Simulation summary

Compound	Space group	System	Functional	Result
Sc₂InGaSiO₈	Cm, #8	-	MACE-MPA-0 (machine-learned potential)	lowest optical phonon frequency at Γ (imaginary shown as negative) -87.18 cm-1
MgZnO2	R3m	+1.6% biaxial strain in the (0001) plane	PBE	lowest optical phonon frequency at Γ (imaginary shown as negative) 123.7 cm-1; one-third of the trace of the high-frequency dielectric tensor 3.885
2H-WS2	P63/mmc	-0.75% uniaxial strain along [11-20]	r2SCAN+D3(BJ)	lowest optical phonon frequency at Γ (imaginary shown as negative) 25.74 cm-1
InGaAl₂P₄	R3m, #160	-3% biaxial strain in the (0001) plane, other dimensions held	PBEsol	lowest optical phonon frequency at Γ (imaginary shown as negative) 46.43 cm-1